A neutral V_Sc center (site 4 of 4) in Sc₉HfAl₂ in P4/mmm, #123 (24-atom cell, chemical potentials of the pure elements) was studied in SevenNet-0 (machine-learned potential), where its energy of formation equals 1.38 eV.

Within DFT-r2SCAN, a neutral S interstitial in Sc3AsS2 in Immm (30-atom cell, from the pure elements) is found to have an energy of formation of 2.57 eV.

Within PET-OMat-S+D3(BJ) (machine-learned potential), a neutral Ga_Ir center (site 1 of 2) in Sc₅Ir₄Ga in P4/mmm, #123 (40-atom cell, chemical potentials of the pure elements) is found to have an energy of formation of 1.08 eV.

A neutral V_Ba center in BaCaZnSe₃ in Cmcm, #63 (36-atom cell, chemical potentials of the pure elements) was studied in DFT-HSE06 (remark: doubtful: it includes the strain energy of another functional's geometry), where its energy of formation equals 7.65 eV.

A neutral C vacancy in Nb2CP in P63/mmc (32-atom cell, from the pure elements) was studied in rev-vdW-DF2 (remark: doubtful: it includes the strain energy of another functional's geometry), where its energy of formation equals 1.47 eV.

A neutral V_Cu center (next to 3 Ag and 9 Cu) in Ag₅Cu₄ in P-3m1, #164 (Cu-rich limit, 36-atom supercell) was studied in r2SCAN+D3(BJ), where its energy of formation equals 1.01 eV.

Within GAM, a neutral Sbᵢ center in Ga₃Al₅Sb₈ in R3m, #160 (48-atom cell, chemical potentials of the pure elements) (remark: doubtful: it includes the strain energy of another functional's geometry) is found to have an energy of formation of 3.70 eV.

Within DFT-HSE06, a neutral Va_Ti center (site 3 of 4) in Ti₅VC₃ in Cmmm, #65 (36-atom cell, chemical potentials of the pure elements) (remark: doubtful: it includes the strain energy of another functional's geometry) is found to have an energy of formation of 5.24 eV.

A neutral Sᵢ center in Cd₄SSe₃ in Amm2, #38 (32-atom cell, chemical potentials of the pure elements) was studied in r2SCAN+D3(BJ)-ATM (remark: doubtful: it includes the strain energy of another functional's geometry), where its energy of formation equals 1.06 eV.

Within MACE-MPA-0 (machine-learned potential), a neutral In_Ga center (site 6 of 6) in InGa₆AlSb₈ in P1, #1 (32-atom cell, chemical potentials of the pure elements) is found to have an energy of formation of 0.12 eV.

Within DFT-r2SCAN, a neutral V_Y center in Y₂ZnIn in Fm-3m, #225 (32-atom cell, chemical potentials of the pure elements) is found to have an energy of formation of 2.07 eV.

A neutral Mg_Sr center in SrMg₄Zn in Pmma, #51 (48-atom cell, chemical potentials of the pure elements) was studied in DFT (LDA) (remark: doubtful: it includes the strain energy of another functional's geometry), where its energy of formation equals 1.24 eV.

A neutral Zr_Fe center in Zr₂FeAl₃ in R-3m, #166 (24-atom cell, chemical potentials of the pure elements) was studied in DFT-PBEsol, where its energy of formation equals 0.88 eV.

A neutral O vacancy (3-fold site) in CuTi2O5 in C2/c (32-atom cell, from the pure elements) was studied in DFT-PBEsol (remark: doubtful), where its energy of formation equals 2.87 eV.

A neutral V_Sc center (site 2 of 2) in Sc₃Te₄ in Pbam, #55 (Sc-rich limit, 28-atom supercell) was studied in DFT (LDA) (remark: doubtful: it includes the strain energy of another functional's geometry), where its energy of formation equals 2.52 eV.

Within DFT-PBEsol, a neutral V_Ba center in Ba₂Pd₄GaSb₃ in P-4m2, #115 (30-atom cell, chemical potentials of the pure elements) is found to have an energy of formation of 3.80 eV.